Formula	Space group	System	Method	Remark	Result	measured
MoIr3	No. 194	-	r²SCAN	-	incompressibility 366 GPa	-
Cd2BeTe3	Cmc21	temperature: 300	Boltzmann equation in r2SCAN	-	κ_l,avg (300 K, phonon BTE, r2SCAN) 4.56 W m⁻¹ K⁻¹; κ_lat along the lowest-conductivity axis (T = 300 K, r²SCAN) 4.32 W m⁻¹ K⁻¹; max-to-min anisotropy ratio of the phonon thermal conductivity at 300 K from r²SCAN BTE calculations 1.12; average phonon broadening relative to mode frequency at 300 K from the BTE with the r2SCAN functional 1.02 %; Wigner coherence term as a fraction of the total lattice thermal conductivity at 300 K (r2SCAN, Boltzmann transport) 1.51 %	-
Ti3PtN	No. 63	(130) surface plane	r²SCAN	-	surface energy per unit area 1.94 J m⁻²	-
Bi2NiO6	No. 136	-	HSE	-	mean free path above which phonons carry half of the heat at 300 K (Boltzmann transport, HSE06) 56.6 nm; 4-phonon scattering normalised by total scattering for heat-transporting modes at 300 K (phonon Boltzmann equation, HSE06 hybrid DFT) 4.7 %; Δκ_L/κ_L from natural to isotopically pure composition (HSE06, 300 K) 0.43 %	-
ilmenite-type ZnGeO3	-	-	r²SCAN	-	theoretical density 6.24 g/cm^3; energy above the convex hull of competing phases 16 meV per atom; cohesive energy (E_coh) 4.50 eV atom⁻¹	-
Mg2HgO3	P-3m1	-	r²SCAN	-	magnetic moment 0.00 Bohr magnetons per atom	-
Hf6N5	No. 12	-	r2SCAN, with independent particles	-	imaginary refractive index k of the film at 193 nm 1.23; index of refraction of the film at 193 nm 2.15; film thickness required to reach an optical density of 3 at 193 nm 85 nm	-
Ti2SnO6	No. 113	-	r2SCANh	-	heat of formation -2.83 eV atom⁻¹	-
Ba2CaMoO6	No. 87	-	r²SCAN	-	calculated smallest direct band-gap energy E_g,dir 2.59 eV	-
Ba2CaCoV2F14	C2/c	-	Boltzmann equation in r2SCAN+U	-	coherence fraction κ_C/κ_L at 300 K (r2SCAN+U, BTE) 40.95 %; mean phonon Γ/ω (r2SCAN+U, 300 K) 4.7 %	-
ScHf5N5	No. 12	-	r²SCAN	-	cell volume per atom 12.5 A^3/atom	-
Pd3Ag5	Cmmm	-	r2SCAN+rVV10	-	shear modulus 41 GPa; Young's modulus 113 GPa	-
NaCd3O4	Cmmm	-	r²SCAN	-	magnetic moment 0.12 Bohr magnetons per atom	-
AgZnGaTe3	No. 20	-	HISS	-	band gap calculated with HISS 1.73 eV; calculated difference between the lowest direct and fundamental band gaps (E_dir − E_g) in HISS 0.00 eV	-
NaAg2GaF6	No. 14	-	r2SCAN0	-	calculated smallest direct band-gap energy E_g,dir 5.37 eV; theoretical density 5.49 g/cm^3; energy above the convex hull of competing phases -16 meV per atom	-
Sc2Pt4GaGe	No. 38	-	r2SCAN, for the best-conducting or the mean polarisation	above a zero of ε1 at 1.15 eV that is too damped to count	energy ħω_pl of the lowest plasma resonance (highest-conductivity or mean polarisation) 13.79 eV	-
Tl4Pb4Sn	No. 139	-	r2SCAN+rVV10	-	Drude plasma frequency for E ∥ a 5.74 eV; plasma frequency along the b axis 5.74 eV; ω_p (E ∥ c) 6.01 eV; plasma frequency maximized over polarization directions 6.01 eV	-
α-GeS	-	-	r2SCAN+D4	-	κ_lat along the a axis at 300 K from the phonon Boltzmann equation in r2SCAN 1.83 W m⁻¹ K⁻¹; b-axis κ_l at T = 300 K obtained by solving the BTE with the r²SCAN functional 10.83 W m⁻¹ K⁻¹; c-axis lattice thermal conductivity at 300 K from the Boltzmann transport equation with r2SCAN 4.26 W m⁻¹ K⁻¹; four-phonon scattering rate of heat-carrying phonons normalized to their total rate at 300 K (Boltzmann equation, r2SCAN functional) 11.0 %; phonon mean free path at 50% cumulative lattice thermal conductivity at 300 K (BTE, r2SCAN) 23.6 nm; lattice contribution to the thermal conductivity at 300 K (directional average, single isotope per element, r2SCAN + BTE) 5.94 W m⁻¹ K⁻¹	thermal conductivity = 2 W/(m K) (single crystal, 298 K, approximate)
HfMoN2	No. 62	-	r²SCAN	-	phonon mean free path at 50% cumulative lattice thermal conductivity at 300 K (BTE, r2SCAN) 47.8 nm; four-phonon scattering rate of heat-carrying phonons normalized to their total rate at 300 K (Boltzmann equation, r2SCAN functional) 2.7 %	-
InSbSe	No. 12	-	HSE	-	calculated smallest direct band-gap energy E_g,dir 0.54 eV	-
ZnAlSbTe	R3m	-	HSEsol	-	high-frequency dielectric constant 8.73; lowest Γ-point optical vibrational wavenumber 47 1/cm; ω_max(Γ) with LO–TO splitting 343 1/cm	-
ZnBe3Te4	No. 215	-	r²SCAN	-	incompressibility 57 GPa	-
Zn2MnPd2O8	No. 12	-	r²SCAN	-	cell volume per atom 10.9 A^3/atom	-
chalcopyrite CdSnP2	No. 122	(211) surface plane	r2SCAN+rVV10	-	surface energy per unit area 0.86 J m⁻²	-
K2CaP2O6	C2/m	-	r²SCAN	-	heat of formation -2.66 eV atom⁻¹	-
Ti3VC4	No. 65	-	r²SCAN	-	rms electron velocity at the Fermi level 5.37 10⁵ m/s; Drude plasma frequency for E ∥ a 4.52 eV; plasma frequency along the b axis 4.94 eV; ω_p (E ∥ c) 4.56 eV	-
Pb4La2O7	No. 2	-	r2SCAN+rVV10	-	theoretical density 8.01 g/cm^3; energy above the convex hull of competing phases -19 meV per atom; cohesive energy (E_coh) 5.38 eV atom⁻¹	-
Sr2CuTeO6	No. 87	start: r²SCAN	G0W0@r2SCAN	-	fundamental gap from single-shot GW on top of r²SCAN 2.47 eV; smallest same-spin direct gap from G0W0 on top of r²SCAN 2.72 eV; spin splitting of the conduction band edge (r2SCAN+G0W0) 0.00 eV; VBM spin splitting from G0W0 with an r2SCAN starting point 0.00 eV	-
KCuSn2	No. 63	-	r²SCAN	-	heat of formation -0.17 eV atom⁻¹	-
Ti3Nb2Ge3	No. 193	-	anisotropic Eliashberg theory in r2SCAN	-	anisotropic Eliashberg T_c (r2SCAN, with any spin-orbit correction) 0.6 K	-
Rb2SiS3	No. 12	-	HSE	-	lattice thermal conductivity along the a axis at 300 K from the Boltzmann transport equation with HSE06 0.52 W m⁻¹ K⁻¹; κ_L along b at 300 K (BTE, HSE06) 0.53 W m⁻¹ K⁻¹; lattice thermal conductivity along the c axis at 300 K (BTE, HSE06) 0.43 W m⁻¹ K⁻¹; mean free path above which phonons carry half of the heat at 300 K (Boltzmann transport, HSE06) 6.4 nm; mean phonon thermal conductivity κ_ph at 300 K for isotopically pure material (Boltzmann transport, HSE06) 0.50 W m⁻¹ K⁻¹; 4-phonon scattering normalised by total scattering for heat-transporting modes at 300 K (phonon Boltzmann equation, HSE06 hybrid DFT) 27.5 %	-
CdSnI4	No. 10	-	HSE06+D3	-	magnetic moment 0.00 Bohr magnetons per atom	-